Calculated properties

GGA-PBE gives In2Zn3Pt3 (Pmm2, orthorhombic) a density of states within about 0.2 eV of the Fermi level of 0.334 states/eV per atom.